## GaAlAsSb (space group P3m1)
PET-MAD-S 1.6 (machine-learned potential) results
B0: 56 GPa

## wurtzite SiGe
DFT-PBE results
B0: 74 GPa

## Fe₃Pt₃PdNi₅ (space group Pm)
EAM (force field) results
B0: 176 GPa

## LiPTeO₆ (space group Imma)
MACE-MPA-0 (machine-learned potential) results
B0: 134 GPa

## InBPSb (space group R3m)
DFT-PBEsol results
B0: 77 GPa

## wurtzite indium monoarsenide, at the lattice parameters of InP
MACE-MPA-0 (machine-learned potential) results
B0: 82 GPa
experimental value: unstrained InAs (zincblende, F-43m): bulk modulus = 58.1 GPa

## hexagonal diamond elemental silicon
PET-OMAD-S (machine-learned potential) results
B0: 85 GPa
experimental value: Si (Fd-3m): bulk modulus = 97.7 GPa

## Ru2FeV (space group Fm-3m)
DFT-PBEsol results
B0: 253 GPa

## Cd₂Zn₂S₃Se (space group P3m1)
Stillinger-Weber (force field) results
B0: 74 GPa

## Mg₃SeTe₂ (space group Imm2)
DFT-PBEsol results
B0: 40 GPa

## In2PSb (space group R3m)
revPBE+D3(BJ) results
B0: 52 GPa

## CdHgTe₂ (space group P4̄m2)
DFT-PBEsol results
B0: 42 GPa

## Li₂TaSbO₆ (space group R3̄)
MACE-MPA-0 (machine-learned potential) results
B0: 136 GPa

## Co3Pd2Ni2 (space group R3m)
PET-OMat-S (machine-learned potential) results
B0: 186 GPa

## GaAlSb₂ (space group P4̄m2)
DFT-PBE results
B0: 47 GPa

## MgAl (space group R3̄m)
MEAM (force field) results
B0: 50 GPa

## Cd₃Zn₃S₅Se (space group P3m1)
MACE-MPA-0 (machine-learned potential) results
B0: 55 GPa

## Y6ScGaN8 (space group P2/m)
PET-OMAD-S (machine-learned potential) results
B0: 167 GPa

## Co₂Ni₃Si₁₀ (space group R3̄m)
PET-OMat-S (machine-learned potential) results
B0: 150 GPa

## ZrNi₃ (space group Pm3̄m)
AM05 results
B0: 187 GPa

## NaLiSe (space group P4/nmm)
DFT (LDA) results
B0: 32 GPa

## nantokite (copper monochloride), starting from the R3m structure
GFN1-xTB (tight binding) results
B0: 60 GPa
experimental value: bulk modulus = 39.3 GPa (sphalerite)

## Sm₂AuAgSb₄ (space group P4̄m2)
PET-OMat-S (machine-learned potential) results
remark: not the ground state
B0: 66 GPa

## Sc₄In₃AlN₈ (space group Pm)
MACE-MPA-0 (machine-learned potential) results
B0: 185 GPa